DFT results

Crystal & Space group & Case & Method & Remark & Result \\
\hline
monoclinic BaCuBSe3 & C2/m, no. 12 & (001) facet, thickness t = 14.1 Å & DFT-PBEsol & - & calculated band gap 0.62 eV \\
monoclinic Ca4IrZn & C2/c, no. 15 & - & DFT-PBEsol & - & volume 28.0 Å³ per atom \\
tetragonal LuSi2NbO8 & I-4, no. 82 & neutral Si vacancy (site 2 of 2), 48 atoms per supercell, pure elements as reference & MACE-MPA-0 (machine-learned potential) & - & formation energy 12.92 eV \\
Mo2SeS3 & - & freestanding sheet & sX-LDA & doubtful & electron affinity 4.52 eV \\
trigonal Lu2O2Se & P-3m1, no. 164 & (11-20) facet, thickness t = 3.7 Å & PBEsol+D3 & - & electron affinity 2.71 eV \\
rhombohedral Ga2Al2N3P & R3m, no. 160 & (11-20) facet, thickness t = 8.2 Å & DFT-r2SCAN & - & electron affinity 3.71 eV \\
Ca2CuO3 & Immm & Sn substituting for Ca, 1 in 10 & DFT-PBEsol & - & density of states within about 0.4 eV of the Fermi level 0.155 states/eV per atom \\
tetragonal B3N2P & I-4m2, no. 119 & (100) facet, thickness t = 8.3 Å & PBEsol+D3(BJ) & - & ionization potential 4.62 eV \\
rhombohedral In2Ga2STe3 & R3m, no. 160 & (11-20) facet, thickness t = 6.2 Å & DFT-HSE06 & - & calculated band gap 0.78 eV \\
hexagonal Zn2Mo3O8 & P6_3mc, no. 186 & W atom occupying a Zn lattice site (4-fold site), 1 in every 4 substituted & DFT-HSE06 & doubtful: it includes the strain energy of another functional's geometry & substitution energy 2.72 eV \\
cubic CaSiO3 perovskite & Pm-3m, no. 221 & Fe atom occupying a Ca lattice site, 1 in every 8 substituted & DFT-r2SCAN & - & net spin moment of the cell 4 μB; largest spin moment on one atom 3.664 μB \\
Ru4Ni3 & - & (100) slab, roughly 8 Å in thickness, a {221} face of the cubic parent, outermost ruthenium substituted with iron & DFT-HSE06 & - & density of states within about 0.2 eV of the Fermi level 0.471 states/eV per atom; spin polarisation near the Fermi level -15.44 %; largest spin moment on one atom 3.377 μB \\